DFT results

crystal & case & functional & remark & VBM-referenced vertical level of monoclinic HfO$_{2}$, charge +2 to +1 [eV] & structural relaxation energy after vertical charging, q = +2 to q = +1 [eV] & VBM-referenced vertical level of monoclinic HfO$_{2}$, charge +1 to +2 [eV] & structural relaxation energy after vertical charging, q = +1 to q = +2 [eV] & total mass-weighted displacement, +2/+1 [amu^½ Å] \\
\hline
O vacancy near the interface of monoclinic HfO$_{2}$ with its (001) face on amorphous SiO$_{2}$ & 0.5 Å into the monoclinic HfO2 from interface 2, at a site bonded to 2 Hf + 1 Si & HSE & one site in one model; includes a wider rearrangement of the stack; this method missed its lab check; includes rebonding & 5.31 & 2.12 & 0.45 & 2.75 & 17.8 \\